DFT results

monoclinic BiSb3S4Se2 (#8) was studied in optPBE-vdW, where its formation energy from the elements equals -0.37 eV atom⁻¹. tetragonal MgZr2Sn (#123) was studied in SCAN (remark: doubtful: it includes the strain energy of another functional's geometry), where its formation energy from the elements equals -0.39 eV atom⁻¹. LaY2Ga (P4/mmm) was studied in DFT (LDA), where its formation energy from the elements equals -0.32 eV atom⁻¹. rhombohedral MgCdZn2Te4 (#160) was studied in r²SCAN+D3(BJ)-ATM, where its formation energy from the elements equals -0.64 eV atom⁻¹. Ta2PtGa3 (R-3m) was studied in DFT (LDA) (remark: doubtful: it includes the strain energy of another functional's geometry), where its formation energy from the elements equals -0.36 eV atom⁻¹. Within DFT-PBEsol, monoclinic Nb10SnPb (#12) (remark: doubtful: it relaxed to a cell whose proportions differ from the given one's by over 8%) is found to have a formation energy from the elements of -0.03 eV atom⁻¹. Within rVV10, trigonal ZrNb2WS8 (#156) is found to have a formation energy from the elements of -1.14 eV atom⁻¹. orthorhombic RhPtAl2 (#65) was studied in MACE-MPA-0 (machine-learned potential), where its formation energy from the elements equals -1.01 eV atom⁻¹. rhombohedral Cu3VS3Se (#160) was studied in DFT-HSE06, where its formation energy from the elements equals -0.70 eV atom⁻¹. Within DFT-PBEsol, rhombohedral SnSb3 (#166) is found to have a formation energy from the elements of -0.02 eV atom⁻¹. Within optB88-vdW, CoNi5Al2 (I4/mmm) (remark: doubtful: it includes the strain energy of another functional's geometry) is found to have a formation energy from the elements of -0.38 eV atom⁻¹. Within DFT-r2SCAN, tetragonal CaZn2Al2 (#123) is found to have a formation energy from the elements of -0.31 eV atom⁻¹. hexagonal V3Mo3Ge2Si (#189) was studied in DFT (LDA), where its formation energy from the elements equals -0.29 eV atom⁻¹. Within LAK, trigonal La3LuO6 (#156) (remark: doubtful: it includes the strain energy of another functional's geometry) is found to have a formation energy from the elements of -3.76 eV atom⁻¹. Within vdW-DF-C09, MoAs2 (Pa-3) (remark: doubtful: it includes the strain energy of another functional's geometry) is found to have a formation energy from the elements of 0.44 eV atom⁻¹. NaK2F3 (I4/mmm) was studied in SCAN (remark: doubtful: it includes the strain energy of another functional's geometry), where its formation energy from the elements equals -2.87 eV atom⁻¹. orthorhombic ScAgAlSn (#47) was studied in LAK, where its formation energy from the elements equals -0.23 eV atom⁻¹. Within MACE-MPA-0 (machine-learned potential), monoclinic Nb10AgAu (#12) is found to have a formation energy from the elements of 0.04 eV atom⁻¹. Within DFT-HSE06, orthorhombic Sn3SiGe4 (#38) is found to have a formation energy from the elements of 0.10 eV atom⁻¹. Within DFT-r2SCAN, rhombohedral Zr2CrFe3 (#166) (remark: not the ground state; doubtful) is found to have a formation energy from the elements of -0.04 eV atom⁻¹. Within PET-OMat-S (machine-learned potential), ScTaC2 (R-3m) is found to have a formation energy from the elements of -0.74 eV atom⁻¹. rhombohedral Mg2LaNbO6 (#146) was studied in optB86b-vdW (remark: doubtful: it includes the strain energy of another functional's geometry), where its formation energy from the elements equals -3.09 eV atom⁻¹. orthorhombic P2Te5 (#43) was studied in DFT (LDA), where its formation energy from the elements equals 0.28 eV atom⁻¹. orthorhombic Y2Pd4AlGa3 (#38) was studied in MACE-MPA-0 (machine-learned potential), where its formation energy from the elements equals -0.80 eV atom⁻¹. tetragonal Ag2CdGeTe4 (#82) was studied in DFT-PBEsol, where its formation energy from the elements equals -0.11 eV atom⁻¹. monoclinic W2STe2Se (#8) was studied in rVV10 (remark: doubtful: it relaxed to a cell whose proportions differ from the given one's by over 8%), where its formation energy from the elements equals -0.28 eV atom⁻¹. tetragonal Lu2AsPO8 (#119) was studied in DFT (LDA), where its formation energy from the elements equals -2.97 eV atom⁻¹. orthorhombic Hf2ZrWN4 (#25) was studied in TM, where its formation energy from the elements equals -1.40 eV atom⁻¹. Within DFT-PBEsol, NaGaSn (P63/mmc) is found to have a formation energy from the elements of -0.10 eV atom⁻¹. Rh2ZnMg (P4/mmm) was studied in DFT (LDA), where its formation energy from the elements equals -0.42 eV atom⁻¹. Within DFT-HSE06, tetragonal Ta3V2 (#139) is found to have a formation energy from the elements of 0.02 eV atom⁻¹. Within DFT-HSE06, monoclinic Pb2Si3C3 (#6) is found to have a formation energy from the elements of 0.40 eV atom⁻¹.